Simulation summary

formula; symmetry; system; functional; result
GaSbP6; R3m; -; PBEsol; "cell length a 7.267 Å; c-axis length 9.821 Å; mass density 4.185 g/cm³; avg. NN distance r_NN 2.318 Å; shortest interatomic distance 2.237 Å"
Ga10AlSbP12; P1; -; GFN1-xTB (tight binding); volume per atom 22.7 Å³/atom
Ga2Al2PAs3; P-4m2; N-on-P substitution, 1 in 4; r2SCAN+D3(BJ)-ATM; "calculated largest gap near E_F 0.865 eV; calculated E_LUMO − E_HOMO 0.865 eV"
trigonal Te; P3221; -; rev-vdW-DF2; calculated E_LUMO − E_HOMO 0.051 eV
Ti3WCN; Imm2; (010) surface, 6.4 Å film; r2SCAN+SOC; calculated bandgap 0.00 eV
MgZnSe2; R3m; -; GLLB-SC; harmonic mean of the directional hole effective masses 0.394 mₑ
Sc2AlIn3N6; Cm; -; PBEsol; calculated bandgap 1.24 eV
BaSrZr2O6; I-42m; -; HSE06@PBE; calculated bandgap 5.32 eV